With r2SCAN, we obtain for Y₄RhIr₂ (#166) a number of 4d electrons per yttrium atom in filled states of 2.0, a DOS-weighted average of E − E_F over occupied Y 4d states of -2.33 eV, a number of 4d electrons per rhodium atom in filled states of 8.4, a DOS-weighted average of E − E_F over occupied Rh 4d states of -2.27 eV, a number of 5d electrons per iridium atom in filled states of 8.1 and a DOS-weighted average of E − E_F over occupied Ir 5d states of -2.55 eV. Calculations on Na₂PuSbS₄ (#10) with r2SCAN yield an electron effective mass at 6° from [101] of 8.6 m_0, a b-axis electron effective mass of 11 m_0 and an electron effective mass at 6° from [101̄] of 31 m_0. Calculations on CaRuBO₅ (#15) with r2SCAN shifted to the HSE06 gap yield a static refractive index n(0) of 2.70, a high-frequency dielectric constant ε_∞ of 7.29, a 589 nm refractive index of 3.46, a long-wavelength birefringence of 0.376, a Δn at 589 nm of 0.882 and a direct absorption edge (α = 1 μm⁻¹) of 2.20 eV. Calculations on LiBa₂TcN₄ (#11) with r2SCAN yield a CBM effective mass of 0.78 m_0.